gaseous (CF3)2CHOH⁺, doublet, cation of: hexafluoroisopropanol
functional: ωB97X-D3(BJ)
max. C-F bond distance: 1.336 Å

gaseous C2F5CH2OH⁺, doublet, cation of: 2,2,3,3,3-pentafluoro-1-propanol
functional: ωB97X-D3(BJ)
max. C-F bond distance: 1.329 Å